DFT results

a-InGaZnO4 obtained at a quenching rate of 3 K ps⁻¹, In atom (bonded to 5 O; to 6 O without the defect; 2.36 Å from the defect) at an O vacancy (charge 0; the missing O was bonded to 2 In and 1 Ga; nearest metals Ga at 1.6 Å, In at 1.8 Å, In at 2.4 Å, Ga at 3.3 Å and Zn at 3.4 Å) | DFT-r2SCAN (remark: such values missed their lab check, which had only other elements; a learned potential made the glass) | ¹¹⁵In quadrupole coupling C_Q (eQV_zz/h) -336 MHz | η (EFG) 0.86